crystal  symmetry  method  bulk modulus K [GPa]
Ca<sub>3</sub>SeO<sub>6</sub>  R-3, #148  PBEsol  120